First-principles data

rutile O2Sn in No. 136, Al(Sn)–Ga(Sn) center, charge -1, spin 1/2, about Cs symmetry, nucleus: Sn with 6 O at 2.06 to 2.10 Å, 3.69 Å from the atom with the most spin | HSE06 (remark: the isotropic part lacks core polarization) | principal ¹¹⁹Sn hyperfine value (smallest in size) 14.1 MHz | principal ¹¹⁹Sn hyperfine value (middle in size) 15.2 MHz | principal ¹¹⁹Sn hyperfine value (largest in size) 15.6 MHz